DFT results

Task: estimate the DFT-r2SCAN result for a neutral Ru$_{Rh}$ center in Pt6 Rh2 Ru1 [C2/m] (36-atom simulation cell).
Answer: N(E) within ~0.4 eV of E$_{F}$ 1.392 states/eV per atom

Task: estimate the GAM result for Nb1 Rh1 [P2/m].
Answer: N(E) within ~0.4 eV of E$_{F}$ 1.016 states/eV per atom

Q: What does DFT (LDA) give for L12 NbRh$_{3}$?
A: The N(E) within ~0.4 eV of E$_{F}$ is 0.596 states/eV per atom.

Q: What does DFT-r2SCAN give for a neutral Cr vacancy in Cr2FeRhN [P4/mmm] (30-atom cell)?
A: The N(E) within ~0.4 eV of E$_{F}$ is 0.870 states/eV per atom, the spin polarization near E$_{F}$ is 11.11 %, the total spin magnetic moment of the cell is 45.35 Bohr magnetons and the maximum atom-resolved spin moment is 2.977 Bohr magnetons.

Task: estimate the DFT-PBEsol result for a neutral Sc$_{Sb}$ center in As3 Sb2 Sc6 Te1 [C2/m] (36-atom simulation cell).
Answer: N(E) within ~0.4 eV of E$_{F}$ 0.461 states/eV per atom

Task: estimate the DFT-r2SCAN result for a neutral N$_{i}$ center in Ir3 Ni4 [I4/mmm] (35-atom simulation cell).
Answer: N(E) within ~0.4 eV of E$_{F}$ 1.283 states/eV per atom

Q: What does DFT-HSE06 give for Ba1 Co1 Rh1 Sn2 [P4/nmm]?
A: The N(E) within ~0.4 eV of E$_{F}$ is 0.569 states/eV per atom.

Q: What does DFT-PBEsol give for a neutral La$_{In}$ center in In1 La2 Si2 [P4/mbm] (30-atom simulation cell)?
A: The N(E) within ~0.4 eV of E$_{F}$ is 0.513 states/eV per atom.

Q: What does DFT-r2SCAN give for an In$_{Ga}$ center (site 2 of 3) in Ga8 Ru1 Zr2 [P4/mmm] (1 out of 32)?
A: The N(E) within ~0.4 eV of E$_{F}$ is 0.351 states/eV per atom.

Q: What does DFT-HSE06 give for Ca3Cu8Ga3 [P-1]?
A: The N(E) within ~0.4 eV of E$_{F}$ is 0.331 states/eV per atom.

Task: estimate the HLE17 result for rock-salt YS [Fm-3m].
Answer: N(E) within ~0.4 eV of E$_{F}$ 0.475 states/eV per atom

Q: What does mBEEF give for a Pt$_{Y}$ center in B6 Y1 [Pm-3m] (1 out of 4)?
A: The N(E) within ~0.4 eV of E$_{F}$ is 0.093 states/eV per atom.

Task: estimate the SCAN result for a neutral As interstitial in Hf4Sb2AsP [P-3m1] (32-atom cell).
Answer: N(E) within ~0.4 eV of E$_{F}$ 0.326 states/eV per atom

Q: What does DFT-PBEsol give for Mo1 Ta3 W4 [R3]?
A: The N(E) within ~0.4 eV of E$_{F}$ is 0.753 states/eV per atom.

Q: What does r²SCAN+SOC give for a neutral Pt vacancy (site 2 of 4) in NbPt9Zn2 [P4/mmm] (24-atom cell)?
A: The N(E) within ~0.4 eV of E$_{F}$ is 0.609 states/eV per atom.

Task: estimate the HSE12s result for a neutral V$_{Si}$ center (next to 1 Ge, 5 Mo and 3 Ti) in Ge3 Mo5 Si3 Ti5 [Cm] (32-atom simulation cell).
Answer: N(E) within ~0.4 eV of E$_{F}$ 0.393 states/eV per atom

Q: What does DFT-PBEsol give for a Li$_{Al}$ center (site 2 of 2) in Al4 C5 Zr2 [C2/m] (1 out of 12) (remark: doubtful: it relaxed to a cell whose proportions differ from the given one's by over 8%)?
A: The N(E) within ~0.4 eV of E$_{F}$ is 0.265 states/eV per atom.

Q: What does r²SCAN+SOC give for Ge1 Hf2 [P-62m]?
A: The N(E) within ~0.4 eV of E$_{F}$ is 0.463 states/eV per atom.

Task: estimate the DFT-r2SCAN result for Cu1 Ir2 Zr1 [P4/mmm].
Answer: N(E) within ~0.4 eV of E$_{F}$ 0.700 states/eV per atom

Q: What does rVV10 give for B substituting for S in LaCu2Bi2S2O4 [C2/m] (1 in 8) (remark: doubtful: it relaxed to a cell whose proportions differ from the given one's by over 8%)?
A: The N(E) within ~0.4 eV of E$_{F}$ is 0.249 states/eV per atom.

Q: What does DFT-PBEsol give for Fe3 Ta1 V2 [P4/mmm]?
A: The N(E) within ~0.4 eV of E$_{F}$ is 1.065 states/eV per atom.

Task: estimate the DFT-PBEsol result for an Au$_{Ir}$ center in Co5 Ir1 Ni1 [I4mm] (1 out of 5).
Answer: N(E) within ~0.4 eV of E$_{F}$ 1.220 states/eV per atom, spin polarization near E$_{F}$ -45.91 %, total spin magnetic moment of the cell 43.97 Bohr magnetons and maximum atom-resolved spin moment 1.749 Bohr magnetons

Task: estimate the DFT-HSE06 result for Ag2 Al2 Sr1 [P4/nmm].
Answer: N(E) within ~0.4 eV of E$_{F}$ 0.451 states/eV per atom

Task: estimate the DFT-PBEsol result for a Ta$_{Hf}$ center in Hf4 P1 Si1 [P4/mcc] (1 out of 16).
Answer: N(E) within ~0.4 eV of E$_{F}$ 0.422 states/eV per atom